DFT results

Compound; System; Method; C 1s binding energy (referenced to the vacuum level, calibrated to one measured line) [eV]; C 1s BE shift from C with 4 bonded H neighbors in CH₄ vapor [eV]
gaseous dicobalt octacarbonyl (Co2(CO)8); "C atom (bonded to O and 2 Co; one of 8 alike), isolated gas-phase molecule"; HSE06 ΔSCF on r2SCAN+rVV10 geometries; 293.36; 2.52